Calculated properties

At the DFT-r2SCAN level, TaMoVCrC2 (space group P4mm, tetragonal) (uniaxial strain ε = -1% along [110]) shows a wavenumber of the lowest-lying optical phonon at the Brillouin zone centre (negative if imaginary) of 143.8 cm⁻¹.
At the PET-MAD-S 1.6 (machine-learned potential) level, ZrAl2Si2 (space group P-3m1) shows a wavenumber of the lowest-lying optical phonon at the Brillouin zone centre (negative if imaginary) of 157.3 cm⁻¹.
According to PET-OMAD-S (machine-learned potential), intermetallic YPtAl (space group P-62m, hexagonal) has a wavenumber of the lowest-lying optical phonon at the Brillouin zone centre (negative if imaginary) of 81.37 cm⁻¹.
At the rVV10 level, niobium tetrafluoride (NbF4) (space group I4/mmm, tetragonal) (uniaxial strain ε = +2% along [100]) shows a wavenumber of the lowest-lying optical phonon at the Brillouin zone centre (negative if imaginary) of 70.89 cm⁻¹.
At the DFT-PBEsol level, MgNb2Ni3 (space group P4/mmm) shows a wavenumber of the lowest-lying optical phonon at the Brillouin zone centre (negative if imaginary) of 96.79 cm⁻¹.
According to DFT-PBEsol, silver rhodium sulfide (AgRhS2) (space group R3m, rhombohedral) has a wavenumber of the lowest-lying optical phonon at the Brillouin zone centre (negative if imaginary) of 27.74 cm⁻¹.
According to PET-OMat-S (machine-learned potential), chalcopyrite CuBSe2 ((100)-plane biaxial strain: -1.5%) has a wavenumber of the lowest-lying optical phonon at the Brillouin zone centre (negative if imaginary) of 62.77 cm⁻¹.
According to DFT-PBEsol, SnGe9Si2 (space group P3m1, trigonal) (remark: metallic, and in good metals electrons carry most of the heat; the lattice part leaves out scattering by electrons, so may be too high) has a wavenumber of the lowest-lying optical phonon at the Brillouin zone centre (negative if imaginary) of 34.47 cm⁻¹, an average κL at 300 K of 21.41 W/mK, a 300 K lattice thermal conductivity (LTC) transverse to the c axis of 26.31 W/mK and a mean κ_lat of the monoisotopic crystal at T = 300 K of 23.66 W/mK.
According to DFT-r2SCAN, CaGeN (space group P4/nmm, tetragonal) (uniaxial strain ε = +2% along [001]) has a wavenumber of the lowest-lying optical phonon at the Brillouin zone centre (negative if imaginary) of 126.5 cm⁻¹.
At the PET-OMAD-S (machine-learned potential) level, LuMo5 (space group P4/mmm) (+1% uniaxial strain along [100], other dimensions held) shows a wavenumber of the lowest-lying optical phonon at the Brillouin zone centre (negative if imaginary) of 74.02 cm⁻¹.
At the MACE-MPA-0 (machine-learned potential) level, RbLi2ScAs2 (space group P-3m1) shows a wavenumber of the lowest-lying optical phonon at the Brillouin zone centre (negative if imaginary) of 48.85 cm⁻¹.
According to SevenNet-l3i5 (machine-learned potential), lanthanum zinc silicide (LaZnSi) (space group I4_1md, tetragonal) has a wavenumber of the lowest-lying optical phonon at the Brillouin zone centre (negative if imaginary) of 67.10 cm⁻¹.
According to DFT-PBEsol, intermetallic NiAgIn4 (space group P4/mmm, tetragonal) (external pressure of 3 GPa) has a wavenumber of the lowest-lying optical phonon at the Brillouin zone centre (negative if imaginary) of 80.25 cm⁻¹.
According to DFT-PBEsol, ω-tantalum has a wavenumber of the lowest-lying optical phonon at the Brillouin zone centre (negative if imaginary) of -113.5 cm⁻¹.
According to DFT-PBEsol, BeCdSSe (space group R3m, rhombohedral) has a wavenumber of the lowest-lying optical phonon at the Brillouin zone centre (negative if imaginary) of 72.67 cm⁻¹.
According to DFT-PBEsol, intermetallic Ta2RhCo (space group P4/mmm, tetragonal) has a wavenumber of the lowest-lying optical phonon at the Brillouin zone centre (negative if imaginary) of 102.7 cm⁻¹.